{"formula": "NbMnSi", "sg": "P-62m", "case": "+3% (0001) biaxial strain", "xc": "WC", "density of states within about 0.2 eV of the Fermi level [states/eV per atom]": 0.864, "spin polarisation near the Fermi level [%]": 60.31, "largest spin moment on one atom [μB]": 0.640}